Relaxed structures from a DFT study of the etch step (*NH)SiF2(CH3) + HF(g) + H2O(g) → *NH2 + H2O(g) + SiF3(CH3)(g) (HF breaking the last Si-N back bond, with H2O as the proton's relay) on α-cristobalite SiO2(101) with 4.9 single silanols per nm²

They can include metastable forms, forms that only their symmetry keeps from distorting, and reference structures, such as a clean host or a free molecule. Many lattices were held, and may come from another functional. Learned potentials proposed many of the starting structures, and made any amorphous part.

A slab (1 C, 3 F, 22 H, 1 N, 64 O and 33 Si atoms), relaxed in r2SCAN+rVV10 with the first 40 atoms held:
124
Lattice="12.8567 0 0 -2.0524 12.6918 0 0 0 25" pbc="T T F"
H 7.08 2.814 6
H 3.353 5.987 6
H -0.375 9.16 6
H 8.755 12.333 6
H 1.73 0.184 6.474
H 10.859 3.357 6.474
H 7.132 6.53 6.474
H 3.405 9.703 6.474
O 5.86 1.102 7.332
O 2.133 4.275 7.332
O 11.262 7.448 7.332
O 7.535 10.621 7.332
Si 6.589 2.542 7.355
Si 2.862 5.715 7.355
Si -0.866 8.888 7.355
Si 8.264 12.061 7.355
Si 2.254 0.295 7.843
O 9.267 0.518 7.774
Si 11.383 3.467 7.843
O 5.539 3.691 7.774
Si 7.656 6.64 7.843
O 1.812 6.864 7.774
Si 3.929 9.813 7.843
O 10.941 10.037 7.774
O 0 2.816 7.898
O 9.129 5.989 7.898
O 5.402 9.162 7.898
O 1.675 12.335 7.898
Si 5.232 0.017 8.345
O 2.383 1.84 8.29
Si 1.505 3.19 8.345
O 11.512 5.013 8.29
Si 10.634 6.363 8.345
O 7.785 8.186 8.29
Si 6.907 9.536 8.345
O 4.058 11.358 8.29
O 7.806 2.577 8.414
O 4.078 5.75 8.414
O 0.351 8.923 8.414
O 9.481 12.096 8.414
Si 10.778 11.239 8.844
Si 9.107 1.719 8.857
O 10.409 2.675 8.866
Si 5.379 4.895 8.858
O 6.684 5.847 8.865
Si 1.645 8.065 8.85
O 2.954 9.015 8.868
O -0.772 12.19 8.868
O 5.248 0.635 9.836
O 1.545 3.825 9.825
O 10.677 7.005 9.821
O 6.947 10.154 9.837
O 1.396 7.492 10.339
O 10.541 10.657 10.328
O 8.931 1.156 10.365
O 5.193 4.358 10.372
O 0.137 2.101 11.216
O 9.261 5.276 11.198
O 5.501 8.467 11.229
Si 4.633 0.377 11.305
Si 0.892 3.534 11.266
Si 10.025 6.703 11.258
Si 6.304 9.871 11.288
O 1.803 11.646 11.299
O -0.156 4.713 11.613
O 8.977 7.879 11.617
O 3.617 1.577 11.668
O 5.297 11.077 11.657
Si 11.093 10.827 11.837
Si 9.43 1.342 11.899
Si 5.674 4.542 11.912
Si 1.924 7.638 11.861
O 3.398 6.996 11.973
O -0.298 10.169 11.957
O 10.908 0.735 12.119
O 7.156 3.938 12.12
O 9.523 2.9 12.316
O 2.055 9.187 12.312
O -1.629 12.378 12.26
O 5.835 0.402 12.387
Si 12.464 1.076 12.364
O 2.047 3.56 12.396
Si 8.705 4.29 12.366
O 5.767 6.093 12.37
O 11.182 6.727 12.384
Si 4.899 7.459 12.353
O 7.473 9.863 12.415
Si 1.216 10.569 12.359
Si 8.817 9.025 12.743
Si 3.376 2.724 12.79
Si -0.37 5.845 12.753
O 0.912 6.827 12.833
O 10.067 10.04 12.809
Si 5.085 12.218 12.785
O 8.403 0.536 12.857
O 4.646 3.723 12.85
O 4.983 8.307 13.725
O -0.159 1.765 13.823
O 8.914 5.042 13.802
O 1.321 11.275 13.814
H 4.743 10.401 14.127
H 0.742 1.703 14.174
O 3.02 2.078 14.234
H 9.815 5.01 14.158
O -0.732 5.137 14.173
H 8.577 7.37 14.239
O 8.667 8.333 14.217
H -0.369 4.257 14.333
N 4.85 11.409 14.284
H 3.664 1.48 14.636
H 4.982 7.965 14.642
H 1.515 10.751 14.598
H 6.639 10.448 15.199
H 7.682 9.303 15.324
F 5.346 0.621 15.355
Si 4.068 11.954 15.699
O 7.023 9.822 15.835
F 2.938 10.887 16.075
H 6 8.832 16.173
F 5.295 8.141 16.293
H 7.971 0.262 16.934
C 5.121 12.244 17.165
H 5.59 11.314 17.497
H 4.53 12.648 17.99

A slab (17 H, 1 N, 63 O and 32 Si atoms), relaxed in r2SCAN+rVV10 with the first 40 atoms held:
113
Lattice="12.8567 0 0 -2.0524 12.6918 0 0 0 25" pbc="T T F"
H 7.08 2.814 6
H 3.353 5.987 6
H -0.375 9.16 6
H 8.755 12.333 6
H 1.73 0.184 6.474
H 10.859 3.357 6.474
H 7.132 6.53 6.474
H 3.405 9.703 6.474
O 5.86 1.102 7.332
O 2.133 4.275 7.332
O 11.262 7.448 7.332
O 7.535 10.621 7.332
Si 6.589 2.542 7.355
Si 2.862 5.715 7.355
Si -0.866 8.888 7.355
Si 8.264 12.061 7.355
Si 2.254 0.295 7.843
O 9.267 0.518 7.774
Si 11.383 3.467 7.843
O 5.539 3.691 7.774
Si 7.656 6.64 7.843
O 1.812 6.864 7.774
Si 3.929 9.813 7.843
O 10.941 10.037 7.774
O 0 2.816 7.898
O 9.129 5.989 7.898
O 5.402 9.162 7.898
O 1.675 12.335 7.898
Si 5.232 0.017 8.345
O 2.383 1.84 8.29
Si 1.505 3.19 8.345
O 11.512 5.013 8.29
Si 10.634 6.363 8.345
O 7.785 8.186 8.29
Si 6.907 9.536 8.345
O 4.058 11.358 8.29
O 7.806 2.577 8.414
O 4.078 5.75 8.414
O 0.351 8.923 8.414
O 9.481 12.096 8.414
Si 9.105 1.719 8.854
O 10.408 2.674 8.865
Si 5.378 4.891 8.853
O 6.68 5.848 8.866
Si 1.652 8.066 8.854
O 2.955 9.02 8.866
Si 10.782 11.239 8.855
O -0.773 12.195 8.866
O 5.256 0.674 9.813
O 1.527 3.83 9.825
O 10.657 7.003 9.824
O 6.902 10.18 9.826
O 5.182 4.311 10.35
O 8.909 1.15 10.355
O 1.457 7.493 10.354
O 10.598 10.672 10.36
Si 4.575 0.424 11.247
O 0.041 2.177 11.228
O 9.167 5.354 11.229
O 1.75 11.69 11.215
Si 0.84 3.588 11.259
Si 9.967 6.765 11.257
O 5.457 8.513 11.251
Si 6.235 9.936 11.273
O 3.537 1.621 11.564
O -0.172 4.805 11.581
O 8.958 7.983 11.578
O 5.206 11.131 11.63
Si 9.365 1.372 11.895
Si 5.637 4.521 11.891
Si 1.914 7.71 11.895
Si 11.055 10.89 11.901
O 10.835 0.763 12.157
O 7.112 3.923 12.154
O 3.383 7.1 12.157
O -0.323 10.306 12.17
O 9.49 2.94 12.267
O 5.75 6.087 12.265
O 2.032 9.276 12.266
O -1.702 12.458 12.28
O 5.74 0.475 12.366
Si 12.381 1.148 12.379
O 1.991 3.597 12.398
Si 8.657 4.318 12.376
O 11.119 6.776 12.394
Si 4.933 7.473 12.388
O 7.409 9.964 12.386
Si 1.232 10.674 12.378
Si 3.314 2.724 12.733
Si -0.41 5.916 12.739
Si 8.728 9.095 12.736
O 8.307 0.592 12.84
O 4.58 3.727 12.828
O 0.851 6.924 12.832
O 10 10.091 12.835
Si 4.985 12.273 12.763
O -0.239 1.858 13.832
O 8.893 5.019 13.831
O 1.516 11.386 13.818
O 5.169 8.146 13.852
O 2.985 1.963 14.137
O -0.755 5.172 14.147
O 8.377 8.355 14.145
H 2.456 11.358 14.091
H 3.275 1.044 14.214
H 0.668 1.812 14.168
H 9.804 4.981 14.162
H 6.086 8.144 14.166
N 4.598 11.48 14.229
H -0.418 4.275 14.268
H 8.723 7.463 14.275
H 4.896 10.513 14.317
H 4.748 11.965 15.104

A slab (17 H, 1 N, 63 O and 32 Si atoms), relaxed in r2SCAN+rVV10 with the first 40 atoms held:
113
Lattice="12.8567 0 0 -2.0524 12.6918 0 0 0 25" pbc="T T F"
H 7.08 2.814 6
H 3.353 5.987 6
H -0.375 9.16 6
H 8.755 12.333 6
H 1.73 0.184 6.474
H 10.859 3.357 6.474
H 7.132 6.53 6.474
H 3.405 9.703 6.474
O 5.86 1.102 7.332
O 2.133 4.275 7.332
O 11.262 7.448 7.332
O 7.535 10.621 7.332
Si 6.589 2.542 7.355
Si 2.862 5.715 7.355
Si -0.866 8.888 7.355
Si 8.264 12.061 7.355
Si 2.254 0.295 7.843
O 9.267 0.518 7.774
Si 11.383 3.467 7.843
O 5.539 3.691 7.774
Si 7.656 6.64 7.843
O 1.812 6.864 7.774
Si 3.929 9.813 7.843
O 10.941 10.037 7.774
O 0 2.816 7.898
O 9.129 5.989 7.898
O 5.402 9.162 7.898
O 1.675 12.335 7.898
Si 5.232 0.017 8.345
O 2.383 1.84 8.29
Si 1.505 3.19 8.345
O 11.512 5.013 8.29
Si 10.634 6.363 8.345
O 7.785 8.186 8.29
Si 6.907 9.536 8.345
O 4.058 11.358 8.29
O 7.806 2.577 8.414
O 4.078 5.75 8.414
O 0.351 8.923 8.414
O 9.481 12.096 8.414
Si 1.646 8.065 8.849
Si 9.105 1.72 8.855
O 10.408 2.674 8.865
Si 5.377 4.892 8.855
O 6.681 5.847 8.867
O 2.956 9.013 8.869
Si 10.784 11.239 8.854
O -0.773 12.197 8.864
O 5.267 0.671 9.814
O 1.543 3.834 9.821
O 10.658 7.004 9.823
O 6.913 10.145 9.844
O 1.393 7.489 10.336
O 8.914 1.154 10.358
O 5.175 4.331 10.36
O 10.618 10.674 10.357
O 0.077 2.152 11.202
O 9.195 5.337 11.228
O 1.829 11.631 11.213
Si 4.614 0.385 11.255
Si 0.866 3.566 11.254
Si 9.99 6.752 11.265
O 5.489 8.49 11.313
Si 6.291 9.902 11.313
O 3.55 1.555 11.591
O -0.157 4.765 11.592
O 8.982 7.96 11.613
O 5.264 11.101 11.667
Si 9.392 1.364 11.894
Si 5.641 4.499 11.902
Si 1.907 7.658 11.859
Si -1.757 10.888 11.892
O 3.374 6.998 11.996
O 10.867 0.757 12.131
O 7.125 3.912 12.125
O -0.277 10.295 12.143
O 9.507 2.93 12.28
O 2.063 9.211 12.273
O -1.655 12.456 12.277
O 5.786 0.453 12.364
Si 12.413 1.136 12.362
O 2.021 3.563 12.389
Si 8.667 4.306 12.369
O 5.727 6.051 12.353
O 11.154 6.75 12.388
Si 4.884 7.428 12.369
O 7.464 9.918 12.423
Si 1.283 10.624 12.373
Si 3.33 2.677 12.739
Si -0.391 5.878 12.748
O 8.35 0.579 12.85
O 4.607 3.669 12.834
O 0.884 6.872 12.839
Si 8.804 9.075 12.784
O 10.05 10.106 12.831
Si 5.03 12.257 12.779
O -0.22 1.862 13.809
O 8.858 5.014 13.828
O 4.995 8.163 13.821
O 1.565 11.332 13.814
H 2.506 11.311 14.087
H 3.275 1.021 14.241
H 0.681 1.804 14.161
O 2.987 1.94 14.152
H 9.763 5.018 14.174
O -0.733 5.137 14.157
H 8.568 7.408 14.245
O 8.663 8.367 14.231
H -0.443 4.22 14.25
N 4.635 11.483 14.254
H 4.995 10.54 14.366
H 4.858 7.628 14.607
H 4.763 11.998 15.116

A slab (17 H, 1 N, 63 O and 32 Si atoms), relaxed in r2SCAN+rVV10 with the first 40 atoms held:
113
Lattice="12.8567 0 0 -2.0524 12.6918 0 0 0 25" pbc="T T F"
H 7.08 2.814 6
H 3.353 5.987 6
H -0.375 9.16 6
H 8.755 12.333 6
H 1.73 0.184 6.474
H 10.859 3.357 6.474
H 7.132 6.53 6.474
H 3.405 9.703 6.474
O 5.86 1.102 7.332
O 2.133 4.275 7.332
O 11.262 7.448 7.332
O 7.535 10.621 7.332
Si 6.589 2.542 7.355
Si 2.862 5.715 7.355
Si -0.866 8.888 7.355
Si 8.264 12.061 7.355
Si 2.254 0.295 7.843
O 9.267 0.518 7.774
Si 11.383 3.467 7.843
O 5.539 3.691 7.774
Si 7.656 6.64 7.843
O 1.812 6.864 7.774
Si 3.929 9.813 7.843
O 10.941 10.037 7.774
O 0 2.816 7.898
O 9.129 5.989 7.898
O 5.402 9.162 7.898
O 1.675 12.335 7.898
Si 5.232 0.017 8.345
O 2.383 1.84 8.29
Si 1.505 3.19 8.345
O 11.512 5.013 8.29
Si 10.634 6.363 8.345
O 7.785 8.186 8.29
Si 6.907 9.536 8.345
O 4.058 11.358 8.29
O 7.806 2.577 8.414
O 4.078 5.75 8.414
O 0.351 8.923 8.414
O 9.481 12.096 8.414
Si 10.776 11.238 8.849
Si 9.108 1.721 8.851
O 10.409 2.678 8.863
Si 5.379 4.892 8.852
O 6.68 5.849 8.865
Si 1.65 8.066 8.854
O 2.954 9.02 8.868
O -0.772 12.187 8.868
O 5.259 0.623 9.841
O 1.539 3.835 9.822
O 10.673 7.018 9.816
O 6.908 10.172 9.828
O 5.191 4.309 10.348
O 10.531 10.662 10.338
O 8.94 1.155 10.354
O 1.445 7.5 10.355
O 0.133 2.124 11.226
O 9.191 5.352 11.194
Si 9.987 6.761 11.247
Si 4.621 0.39 11.303
Si 0.88 3.562 11.263
O 5.451 8.546 11.288
Si 6.249 9.959 11.285
O 1.745 11.682 11.304
O 3.612 1.615 11.617
O -0.166 4.746 11.603
O 8.969 7.964 11.585
O 5.257 11.185 11.624
Si 9.429 1.393 11.881
Si 5.676 4.534 11.879
Si 1.92 7.677 11.894
Si 11.043 10.835 11.861
O -0.347 10.176 12.008
O 10.895 0.768 12.137
O 7.15 3.925 12.125
O 3.394 7.068 12.113
O 9.557 2.963 12.242
O 5.789 6.104 12.235
Si 8.694 4.322 12.35
O 2.017 9.234 12.327
O -1.658 12.391 12.268
O 5.766 0.392 12.438
Si 12.452 1.101 12.371
O 2.04 3.598 12.391
O 11.143 6.753 12.38
Si 4.933 7.467 12.387
O 7.434 9.96 12.388
Si 1.168 10.608 12.362
Si -0.401 5.878 12.739
Si 8.735 9.073 12.744
O 8.371 0.651 12.841
Si 3.369 2.746 12.75
O 4.631 3.754 12.839
O 0.874 6.869 12.833
O 10.017 10.059 12.843
Si 5.085 12.29 12.818
O -0.156 1.792 13.829
O 8.919 5.036 13.802
O 1.303 11.333 13.819
O 5.089 8.086 13.881
H 0.76 1.767 14.145
H 9.824 4.99 14.145
O 3.017 2.038 14.176
O -0.763 5.16 14.158
H 8.671 7.41 14.242
H 5.995 8.208 14.198
O 8.395 8.332 14.154
H -0.402 4.278 14.309
H 3.493 1.225 14.383
N 4.992 11.605 14.356
H 4.528 10.718 14.491
H 1.16 10.791 14.599
H 5.777 11.705 14.98

A slab (17 H, 1 N, 63 O and 32 Si atoms), relaxed in r2SCAN+rVV10 with the first 40 atoms held:
113
Lattice="12.8567 0 0 -2.0524 12.6918 0 0 0 25" pbc="T T F"
H 7.08 2.814 6
H 3.353 5.987 6
H -0.375 9.16 6
H 8.755 12.333 6
H 1.73 0.184 6.474
H 10.859 3.357 6.474
H 7.132 6.53 6.474
H 3.405 9.703 6.474
O 5.86 1.102 7.332
O 2.133 4.275 7.332
O 11.262 7.448 7.332
O 7.535 10.621 7.332
Si 6.589 2.542 7.355
Si 2.862 5.715 7.355
Si -0.866 8.888 7.355
Si 8.264 12.061 7.355
Si 2.254 0.295 7.843
O 9.267 0.518 7.774
Si 11.383 3.467 7.843
O 5.539 3.691 7.774
Si 7.656 6.64 7.843
O 1.812 6.864 7.774
Si 3.929 9.813 7.843
O 10.941 10.037 7.774
O 0 2.816 7.898
O 9.129 5.989 7.898
O 5.402 9.162 7.898
O 1.675 12.335 7.898
Si 5.232 0.017 8.345
O 2.383 1.84 8.29
Si 1.505 3.19 8.345
O 11.512 5.013 8.29
Si 10.634 6.363 8.345
O 7.785 8.186 8.29
Si 6.907 9.536 8.345
O 4.058 11.358 8.29
O 7.806 2.577 8.414
O 4.078 5.75 8.414
O 0.351 8.923 8.414
O 9.481 12.096 8.414
Si 10.776 11.238 8.849
Si 9.108 1.721 8.851
O 10.409 2.678 8.864
Si 5.379 4.892 8.853
O 6.681 5.849 8.865
Si 1.65 8.065 8.853
O 2.953 9.02 8.868
O -0.772 12.188 8.868
O 5.259 0.622 9.842
O 1.54 3.833 9.823
O 10.672 7.017 9.817
O 6.909 10.169 9.83
O 5.194 4.31 10.348
O 10.534 10.665 10.339
O 8.94 1.156 10.354
O 1.441 7.497 10.353
O 0.132 2.122 11.224
O 9.192 5.349 11.193
Si 9.987 6.759 11.248
Si 4.617 0.39 11.302
Si 0.88 3.559 11.263
O 5.444 8.55 11.29
Si 6.248 9.96 11.287
O 1.742 11.681 11.304
O 3.61 1.616 11.616
O -0.167 4.742 11.602
O 8.968 7.961 11.586
O 5.265 11.192 11.624
Si 9.428 1.391 11.881
Si 5.676 4.537 11.88
Si 1.917 7.672 11.891
Si 11.043 10.836 11.864
O -0.349 10.176 12.017
O 10.895 0.767 12.138
O 7.149 3.927 12.13
O 3.391 7.062 12.11
O 9.555 2.962 12.243
O 5.788 6.108 12.235
O 2.017 9.23 12.321
O -1.659 12.392 12.274
O 5.759 0.391 12.441
Si 12.451 1.101 12.372
O 2.037 3.594 12.394
Si 8.694 4.322 12.351
O 11.143 6.75 12.381
Si 4.927 7.468 12.388
O 7.431 9.955 12.393
Si 1.169 10.604 12.363
Si -0.401 5.874 12.739
Si 8.735 9.069 12.746
O 8.373 0.648 12.843
Si 3.37 2.747 12.751
O 4.63 3.756 12.837
O 0.873 6.867 12.833
O 10.014 10.059 12.842
Si 5.081 12.295 12.819
O -0.159 1.797 13.828
O 8.923 5.037 13.802
O 1.315 11.323 13.822
O 5.075 8.085 13.884
H 0.757 1.771 14.146
H 9.83 4.992 14.141
O 3.022 2.039 14.179
O -0.759 5.154 14.157
H 8.668 7.405 14.241
H 5.976 8.217 14.206
O 8.404 8.33 14.158
H -0.413 4.264 14.296
H 3.511 1.237 14.395
N 4.975 11.632 14.368
H 4.43 10.795 14.519
H 1.126 10.789 14.597
H 5.802 11.631 14.944
